Ti2MoWGe4Si4 (C222) was studied in PBEsol, where its mean atomic volume equals 14 Å^3/atom.
the zinc titanium tin oxide Zn₂TiSnO₆ (R3) was studied in PET-MAD-S 1.6 (machine-learned potential), where its B_0 equals 194 GPa.
A neutral S-on-Ga antisite in HfGaS (P4/nmm) (48-atom cell) was studied in HSE06 (remark: doubtful), where its density of states N(E) averaged over approximately E_F ± 0.4 eV equals 0.177 states/eV per atom.
Within optB88-vdW, a neutral Mg-on-Rh antisite in MgRh3Zn2O8 (R-3m) (28-atom cell) is found to have a density of states N(E) averaged over approximately E_F ± 0.4 eV of 0.614 states/eV per atom.
Hf₃TiRu₂ intermetallic (Amm2) was studied in MACE-MPA-0 (machine-learned potential), where its mean atomic volume equals 18 Å^3/atom.
Within N12, Cd substituting for Zn in CaZnF5 (C2/c) (1 in 4) (remark: doubtful: it includes the strain energy of another functional's geometry) is found to have a substitution energy of 0.8 eV.
Sn substituting for Ga (site 2 of 2) in Ga3Al2As5 (Cm) (1 in 9) was studied in r2SCAN, where its computed max. energy gap near E_F equals 1.230 eV and its computed E_LUMO − E_HOMO equals 0.000 eV. As measured, Al0.40Ga0.60As (alloy, F-43m) has a band gap of 1.92 eV (film, 296 K, band-edge photoluminescence peak energy, composition by AES).
A (11-20) film of barium aluminum tin hydride BaAlSnH (approximately 11 Å thick, indexed in the ordered unit cell, with Cl on the outermost H sites) was studied in PBEsol, where its geometric thickness (center to center of the outermost atoms) equals 12.26 angstrom and its distance from a substituent to the closest unsubstituted atom of the slab equals 2.271 angstrom.
Within HSE06, the (10-11) surface of Ni2AuIn4 (R-3m) (10.7 Å film) is found to have a computed band gap of 0.0 eV.
BaB2VO6 (R-3) was studied in r2SCAN, where its largest on-site spin moment equals 0.891 μB.
Sc4Ag2ZnAl (R-3m) was studied in HSEsol, where its density of states N(E) averaged over approximately E_F ± 0.4 eV equals 0.552 states/eV per atom.
The (0001) face of VCo₂Ni intermetallic (R-3m) (12.0 Å thin film) was studied in MACE-MPA-0 (machine-learned potential), where its surface energy equals 2.6 J m-2.